First-principles data

amorphous InGaZnO4, O atom (neighbours Zn at 1.91 Å (which has 4 O), Zn at 2.06 Å (5 O), In at 2.15 Å (5 O), In at 2.35 Å (6 O); 1.79 Å from the defect) at an O vacancy (charge +2; the missing O was bonded to 1 In, 1 Ga and 1 Zn; nearest metals In at 2.1 Å, Ga at 2.3 Å, Zn at 2.4 Å, In at 3.0 Å and In at 3.4 Å)
functional: r²SCAN
remark: not checked against measurements; a learned potential made the glass; without the cell's charged background, about 0.2 eV higher per unit of positive charge; with the core hole its sign may differ
O 1s binding energy shift in the initial-state approximation, relative to the O mean in the pristine film: 0.47 eV
O 1s binding energy shift in the initial-state approximation, relative to the same atom without the defect: 0.94 eV

amorphous indium gallium oxide with an atomic In:Ga ratio of 1:1, O atom (bonded to 2 In and 2 Ga; 3.09 Å from the defect) at an O vacancy (charge 0; the missing O was bonded to 1 In and 2 Ga; nearest metals Ga at 1.6 Å, In at 2.2 Å, Ga at 3.1 Å, Ga at 3.7 Å and In at 3.8 Å)
functional: r²SCAN
remark: not checked against measurements; a learned potential made the glass; with the core hole its sign may differ
O 1s binding energy shift in the initial-state approximation, relative to the O mean in the pristine film: 0.03 eV
O 1s binding energy shift in the initial-state approximation, relative to the same atom without the defect: 0.02 eV